PBEsol on r2SCAN geometries run on interstitial W in amorphous TiB2, inserted into the largest voids, then relaxed, average over sites (remark: the same calculation in r2SCAN missed its lab check; a learned potential made the glass; the glass settled further at some sites; single hops understate the barrier to diffusion) finished: minimum migration energy for one hop = 2.53 eV
PBEsol on r2SCAN geometries run on interstitial Hf in amorphous W64B20N16, inserted into the largest voids, then relaxed, average over sites (remark: the same calculation in r2SCAN missed its lab check; a learned potential made the glass; some hops don't start from their lowest state; single hops understate the barrier to diffusion) finished: minimum migration energy for one hop = 2.95 eV, saddle-point solution energy of the lowest-barrier hop vs. bulk Hf = 2.32 eV
RPBE on r2SCAN geometries run on interstitial B in amorphous TaB2, inserted into the largest voids, then relaxed, average over sites (remark: the same calculation in r2SCAN missed its lab check; a learned potential made the glass; single hops understate the barrier to diffusion) finished: minimum migration energy for one hop = 0.92 eV, saddle-point solution energy of the lowest-barrier hop vs. bulk B = 1.30 eV
r2SCAN meta-GGA run on interstitial Re in amorphous TaC, inserted into the largest voids, then relaxed, average over sites (remark: this method missed its lab check; a learned potential made the glass; the glass settled further at some sites; other atoms move most in some hops; single hops understate the barrier to diffusion) finished: minimum migration energy for one hop = 1.52 eV
PBEsol on r2SCAN geometries run on interstitial Mg in amorphous Ru50Ti50, inserted into the largest voids, then relaxed, average over sites (remark: the same calculation in r2SCAN missed its lab check; a learned potential made the glass; single hops understate the barrier to diffusion) finished: minimum migration energy for one hop = 0.75 eV
PBEsol on r2SCAN geometries run on interstitial Sb in amorphous Ta50C25N25, inserted into the largest voids, then relaxed, average over sites (remark: the same calculation in r2SCAN missed its lab check; a learned potential made the glass; other atoms move most in some hops; single hops understate the barrier to diffusion) finished: minimum migration energy for one hop = 2.49 eV, saddle-point solution energy of the lowest-barrier hop vs. bulk Sb = 4.16 eV
r2SCAN meta-GGA run on interstitial B in amorphous W36Si14N50, inserted into the largest voids, then relaxed, average over sites (remark: this method missed its lab check; a learned potential made the glass; the glass settled further at some sites; single hops understate the barrier to diffusion) finished: minimum migration energy for one hop = 1.36 eV, saddle-point solution energy of the lowest-barrier hop vs. bulk B = 1.06 eV